DFT results

When Ti3ICl7 [Cm] is calculated with r²SCAN+U+rVV10, the exfoliation energy is 10.4 meV Å⁻², the exfoliation energy E_exf is 43 meV atom⁻¹ and the interlayer binding energy for an energetically more favourable stacking is 10.8 meV Å⁻².